Computed values

According to ωB97M-V//r²SCAN+rVV10, the reaction Sc* + 3 F* + 3 Ga(NMe2)3(g) → Sc vacancy + Sc(NMe2)3(g) + 3 GaF(NMe2)2(g) at a top Sc atom (originally bonded to 6 F) on sixfold-coordinated site on ScF3(100) (surface area of 1.62 nm² per cell) (remark: r2SCAN+rVV10 missed its lab check on which materials etch; includes a rearrangement of the surface; the vacancy's form may be peculiar to r2SCAN+rVV10) has an energy of the overall reaction per atom removed of 6.63 eV.
According to HSE06-D3(BJ)//r²SCAN+rVV10, the etch reaction CuBr(s) + TMEDA(g) → CuBr(TMEDA)(g) (TMEDA = tetramethylethylenediamine) of bulk crystalline CuBr (F-43m) (remark: only r2SCAN+rVV10 has a lab check's verdict) has an energy of the overall reaction per atom removed of 0.59 eV.
At the RPBE//r²SCAN+rVV10 level, the reaction Zr* + 4 F* + 3 HI(g) → ZrFI3(g) + 3 HF(g) at the added Zr atom (originally bonded to 6 F) on β-ZrF4(100) with one extra ZrF4 unit (surface area of 1.54 nm² per cell) (remark: r2SCAN+rVV10 missed its lab check on which materials etch) shows an energy of the overall reaction per atom removed of 0.86 eV.
According to r²SCAN+rVV10, the reaction Al* + 3 F* + 2 NH3(g) → Al vacancy + AlF(NH2)2(g) + 2 HF(g) at a top Al atom (originally bonded to 3 F and 3 O) on surface-fluorinated α-Al2O3(0001), 10.2 F nm⁻² (reconstructed surface, 1.37 nm² cell) (remark: this method missed its lab check on which materials etch; the surface has many rebuilt forms, and lower ones may exist) has an energy of the overall reaction per atom removed of 6.69 eV.